First-principles data

- dissociation of adsorbed SiH₃N(CH₃)₂ into adsorbed N(CH₃)₂ and SiH₃ on the Si-terminated (112) surface of tetragonal WSi₂ carrying 18.5 W atoms per nm², 1.24 nm² of surface per periodic cell: harmonic transition-state theory on r²SCAN+rVV10//rev-vdW-DF2 (remark: the same calculation in rev-vdW-DF2 missed its lab check on clean surfaces' barriers; the barrier may be too high, as the path starts above the reactants' lowest state; the layer is metastable; may be too fast, as any rise to the separated fragments isn't counted; further bonds break past the saddle) log10 of the reaction probability per gas-surface collision at 300 °C 0.0
- Ru(acac)3* ⟶ Ru(CH₃C(O)CHC(CH₂)O)(acac)2* + H* over Ru(10-15) at a precoverage of 4.1 CH₃ nm⁻², 1.69 nm² cell, acac: acetylacetonate: harmonic transition-state theory on rev-vdW-DF2 (remark: this method missed its lab check on clean surfaces' barriers; any barrier to entering the layer is left out; may be too fast, as any rise to the separated fragments isn't counted) base-10 logarithm of the reaction probability per incident gas molecule at 300 °C, if not blocked by the layer 0.0
- the reaction Ni(iPr-dad)2* → Ni(iPr-dad)* + iPr-dad* on Ni/Si-terminated NiSi(111) precovered with 1.3 N(CH3)2 per nm², 1.54 nm² cell, iPr-dad: 1,4-diisopropyl-1,4-diazabutadiene: harmonic transition-state theory on optB88-vdW//rev-vdW-DF2 (remark: the same calculation in rev-vdW-DF2 missed its lab check on clean surfaces' barriers; the barrier may be too high, as the path starts above the reactants' lowest state; any barrier to entering the layer is left out; DFT didn't follow the whole path; may be too fast, as any rise to the separated fragments isn't counted) base-10 logarithm of the reaction probability per incident gas molecule at 300 °C, if not blocked by the layer 0.0
- surface reaction Co(CO)₃(NO)(a) → Co(CO)₃(a) + NO(a) on Si-terminated CoSi₂(111) with N preadsorbed at 5.4 atoms nm⁻², 1.12 nm² of surface per periodic cell: harmonic transition-state theory on r²SCAN+rVV10//rev-vdW-DF2 (remark: the same calculation in rev-vdW-DF2 missed its lab check on clean surfaces' barriers; the layer has a lower arrangement that the search missed; the barrier may be too high, as the path starts above the reactants' lowest state; the saddle has no imaginary mode on a rigid slab; the surface itself rearranges; the layer rearranges into a higher form than its reference, and a lower one may exist; may include a further rebuilding of the surface; the layer is metastable) base-10 logarithm of the reaction probability per incident gas molecule at 300 °C, if not blocked by the layer 0.0
- RhH(CO)₄(ads) → Rh(CO)₄(ads) + H(ads) on Rh(111) at a NH precoverage of 6.0 nm⁻², 1.01 nm² of surface per periodic cell: harmonic transition-state theory on RPBE//rev-vdW-DF2 (remark: the layer rearranges into a higher form than its reference, and a lower one may exist; may be too fast, as any rise to the separated fragments isn't counted) base-10 logarithm of the reaction probability per incident gas molecule at 300 °C, if not blocked by the layer 0.0
- elementary step *CH₃CH₂I → *CH₃CHI + *H on Ir(111) in the presence of 1.9 adsorbed MeCp per nm², 1.61 nm² of surface per periodic cell: harmonic transition-state theory on optB88-vdW//rev-vdW-DF2 (remark: the same calculation in rev-vdW-DF2 missed its lab check on clean surfaces' barriers; the barrier may be too high, as the path starts above the reactants' lowest state; any barrier to entering the layer is left out) base-10 logarithm of the reaction probability per incident gas molecule at 300 °C, if not blocked by the layer -4.4
- the reaction Ni(CH2CHCH2)(Cp)* → Ni(Cp)* + CH2CHCH2* on Si-terminated NiSi2(111) precovered with 5.2 CH2CHCH2 per nm², 1.15 nm² cell: harmonic transition-state theory on optB88-vdW//rev-vdW-DF2 (remark: the same calculation in rev-vdW-DF2 missed its lab check on clean surfaces' barriers; the barrier may be too high, as the path starts above the reactants' lowest state; counts from the reactant's rearranged layer; the top may be too high, as its layer is in a higher form than the reactant's; the search may have missed a lower arrangement of the layer; the path may rise further; a lower path may have been missed; only an estimate, as no saddle converged; may be too fast, as any rise to the separated fragments isn't counted) base-10 logarithm of the reaction probability per incident gas molecule at 300 °C, if not blocked by the layer -33.1
- the reaction AlI3* → AlI2* + I* on Al/Ni-terminated NiAl(110) precovered with 3.0 (EtCp) per nm², 1.64 nm² cell: harmonic transition-state theory on rev-vdW-DF2 (remark: this method missed its lab check on clean surfaces' barriers; the saddle has no imaginary mode on a rigid slab; any barrier to entering the layer is left out; may be too fast, as any rise to the separated fragments isn't counted) base-10 logarithm of the reaction probability per incident gas molecule at 300 °C, if not blocked by the layer -1.5